Calculated properties

Pt3MoSi4 (Pnma), hydrogen interstitial (H_i) by r2SCAN meta-GGA => binding energy of one added H atom -0.79 eV, volume that one added H atom takes up 3.4 Å³, change of the cell's net moment with one H atom added 0.00 μB
Pd2Te (Pnma), hydrogen interstitial (H_i) by r2SCAN meta-GGA => binding energy of one added H atom -0.46 eV, volume that one added H atom takes up 3.6 Å³, change of the cell's net moment with one H atom added 0.00 μB
Ga4SnSb2Te (I-42m), interstitial H by r2SCAN+rVV10 (remark: sensitive to the k-mesh, may include the filling of a band) => binding energy of one added H atom -1.41 eV
ZnMg2Te3 (Cc), hydrogen interstitial (H_i) by r2SCAN+rVV10 => binding energy of one added H atom -1.86 eV, volume that one added H atom takes up 1.6 Å³, change of the cell's net moment with one H atom added 1 μB
MgCuAs (Pnma), interstitial H by r2SCAN meta-GGA => binding energy of one added H atom -1.24 eV, volume that one added H atom takes up 17.7 Å³, change of the cell's net moment with one H atom added 0.00 μB
AgTe5 (Cmcm), hydrogen interstitial (H_i) by r2SCAN meta-GGA => binding energy of one added H atom -0.50 eV, volume that one added H atom takes up 25.8 Å³, change of the cell's net moment with one H atom added 0.00 μB
TiTa2C2 (C2/c), interstitial H by r2SCAN meta-GGA => binding energy of one added H atom 0.52 eV, volume that one added H atom takes up -0.2 Å³, change of the cell's net moment with one H atom added 0.00 μB
Rh2Si (Pnma), hydrogen interstitial (H_i) by r2SCAN meta-GGA => binding energy of one added H atom -0.71 eV, volume that one added H atom takes up 3.5 Å³, change of the cell's net moment with one H atom added 0.00 μB
In8AgLa2 (P4/mmm), hydrogen interstitial (H_i) by r2SCAN meta-GGA => binding energy of one added H atom -0.31 eV, volume that one added H atom takes up 3.5 Å³, change of the cell's net moment with one H atom added 0.00 μB
TcNb2Hf (Immm), hydrogen interstitial (H_i) by r2SCAN meta-GGA => binding energy of one added H atom 0.33 eV, volume that one added H atom takes up 3.4 Å³, change of the cell's net moment with one H atom added 0.00 μB
In2MgGeN4 (I-42m), hydrogen interstitial (H_i) by r2SCAN meta-GGA (remark: may include the filling of a band) => binding energy of one added H atom -1.13 eV
B2 NiMn (Pm-3m), hydrogen interstitial (H_i) by r2SCAN meta-GGA => binding energy of one added H atom -0.24 eV, volume that one added H atom takes up 1.6 Å³
ThSi2-type YSi2 (I41/amd), interstitial H by r2SCAN meta-GGA (remark: sensitive to the k-mesh) => binding energy of one added H atom -0.74 eV
Cu3Ti-type SnCu3, hydrogen interstitial (H_i) by r2SCAN meta-GGA => binding energy of one added H atom -0.79 eV, volume that one added H atom takes up 4.1 Å³, change of the cell's net moment with one H atom added 0.00 μB
Sr2Pd6Ge (C2/m), interstitial H by r2SCAN meta-GGA => binding energy of one added H atom 0.45 eV, volume that one added H atom takes up 4.4 Å³, change of the cell's net moment with one H atom added 0.00 μB
CoSi4 (I4/mmm), hydrogen interstitial (H_i) by r2SCAN meta-GGA => binding energy of one added H atom -0.60 eV, volume that one added H atom takes up 4.9 Å³, change of the cell's net moment with one H atom added 0.00 μB